DFT results

## 4H-SiC (P6_3mc, no. 186), In_C center, 4H polytype, hexagonal (h) C site, charge -1, no free-carrier scattering, averaged over directions
HSE06 (partly with r²SCAN force constants) + T-matrix and Boltzmann transport results
remark: the same calculation in r2SCAN missed its lab check on dopants that give free carriers; the defect's scattering is probably a little low; rough, as it's largely extrapolated to long waves; from a small supercell, whose images affect the defect strongly
lattice thermal conductivity at 300 K for a defect concentration of 1 × 10²¹ cm⁻³: 45.4 W/(m K)